Computed values

formula & space group & case & experimental value & functional & remark & result \\
\hline
Zr & Fm-3m & (001) surface, 6.7 Å film & Zr (α (hcp), P63/mmc): mean surface energy 1.9 J/m² & MACE-MPA-0 (machine-learned potential) & - & surface energy σ 1.33 J/m^2 \\
InAgSe2(100) surface & P4/nmm, no. 129 & 5.9 Å film & - & DFT (PBEsol) & - & work function Φ 4.78 eV \\
SrCa2F6 & I4/mmm & neutral Sr vacancy, 36-atom cell, from the pure elements & - & r2SCAN+D3(BJ) & doubtful: it includes the strain energy of another functional's geometry & energy of formation 15.18 eV \\
Ge2SbGaTe5 & P3m1, no. 156 & - & - & DFT (PBEsol) & doubtful: it includes the strain energy of another functional's geometry & heat of formation -0.11 eV atom⁻¹ \\
WTa & - & (100)-oriented film, about 8 Å thick & - & DFT-LDA & - & work function Φ 3.56 eV \\
InAl3Sb3N & R3m, no. 160 & - & - & r2SCAN meta-GGA & - & volumetric mass density 4.864 g/cm³; mean nearest-neighbour distance 2.279 Å; lattice parameter a 8.181 Å; c-axis lattice parameter 10.16 Å; mean shortest distance from In to any other atom 2.417 Å; mean shortest distance from Al to any other atom 1.961 Å \\
ordered Mg0.125Cd0.375Zn0.5O & P3m1, no. 156 & neutral zinc vacancy (V_{Zn}) (site 1 of 2), 32-atom cell & - & DFT (PBEsol) & - & average outward displacement of the defect's nearest neighbors 0.253 Å; maximum change in position of a host atom 0.296 Å \\
MgCdTe2 & P3m1 & - & - & WC & doubtful: it includes the strain energy of another functional's geometry & heat of formation -0.57 eV atom⁻¹ \\